Computed values

Ruddlesden–Popper Sr$_{3}$V$_{2}$O$_{7}$, As-on-O substitution (As$_{O}$) (site 2 of 3), 1 in 28 by r²SCAN (remark: doubtful: the cells may be in different spin or electronic states, so their differences needn't come from the stated change) => cell length a 3.857 Å, cell length c 20.70 Å, relative change in volume per atom 4.689 %
UMn$_{4}$P$_{2}$(001) surface (space group P4$_{2}$/mnm, no. 136), 3.6 Å film by r²SCAN (remark: doubtful) => net magnetic moment μ 1.09 μB/atom
In$_{5}$PAs$_{4}$(100) surface (space group Imm2, no. 44), 6.4 Å film by HSE => ionisation energy 5.37 eV
Ca$_{6}$Ta$_{6}$W$_{2}$N$_{15}$Cl (space group R3m, no. 160) by GGA-PBEsol => average DOS within approximately ±0.4 eV of the Fermi level 0.391 states/eV per atom
Ca$_{4}$Ag$_{16}$BiSb$_{3}$ (space group P-43m, no. 215) by PET-MAD-S 1.6 (machine-learned potential) => ΔE$_{f}$ -0.22 eV atom⁻¹
TiNb$_{2}$TaC$_{4}$ (space group P4/mmm, no. 123), neutral C vacancy (VC) (next to 4 Nb and 2 Ta), 32-atom cell by vdW-DF3-opt1 => average DOS within approximately ±0.4 eV of the Fermi level 0.335 states/eV per atom
MnFe$_{2}$Ni$_{3}$ (space group P4/nmm, no. 129) by HSE => average DOS within approximately ±0.4 eV of the Fermi level 0.424 states/eV per atom, spin polarization around the Fermi energy -53.79 %, maximum site-projected spin moment 3.729 Bohr magnetons
TaTi2Sn2Se10 (space group P3m1), P substituting for Se (site 9 of 10), 1 in 30 by r2SCAN+D3(BJ) => average DOS within approximately ±0.4 eV of the Fermi level 0.349 states/eV per atom
HfZr$_{5}$NbN$_{7}$ (space group R3m, no. 160), neutral Hf antisite on the Zr site (HfZr) (site 1 of 5), 42-atom cell by r2SCAN+SOC => average DOS within approximately ±0.4 eV of the Fermi level 0.323 states/eV per atom
Sn$_{2}$GeTe$_{4}$ (space group P-1, no. 2), Bi-on-Sn substitution (BiSn), 1 in 10 by GGA-PBEsol => average DOS within approximately ±0.4 eV of the Fermi level 0.377 states/eV per atom
HfCoSi (space group Pnma, no. 62), Ag-on-Hf substitution (AgHf), 1 in 8 by vdW-DF-C09 => average DOS within approximately ±0.4 eV of the Fermi level 0.693 states/eV per atom
Y$_{3}$Sc$_{3}$In$_{2}$N$_{8}$ (space group Pm, no. 6), neutral native Y interstitial (Y$_{i}$), 32-atom cell, from the pure elements by r²SCAN (remark: doubtful) => formation energy E$_{f}$ 8.53 eV
HfCrRuAl (space group F-43m, no. 216), Ti-on-Cr substitution (TiCr), 1 in 8 by DFT-LDA (remark: doubtful: the moment doesn't fit the electron count, so bands are partly filled on this k-mesh) => total magnetization of the cell 19.75 Bohr magnetons, maximum site-projected spin moment 2.637 Bohr magnetons
MgGa$_{2}$Te$_{4}$ (space group R-3m, no. 166), ultrathin sheet, 1 layer by PET-OMAD-S (machine-learned potential) (remark: doubtful: it includes the strain energy of another functional's geometry) => ΔE$_{f}$ -0.41 eV atom⁻¹
tau-MnAl (space group P4/mmm, no. 123), Ag-on-Mn substitution (AgMn), 1 in 16 by r²SCAN => average DOS within approximately ±0.4 eV of the Fermi level 0.521 states/eV per atom, spin polarization around the Fermi energy -34.44 %, maximum site-projected spin moment 3.105 Bohr magnetons
Fr2LaAgBr6 (space group Fm-3m), neutral Br interstitial, 40-atom cell by r²SCAN => maximum atomic displacement in the host lattice 0.635 Å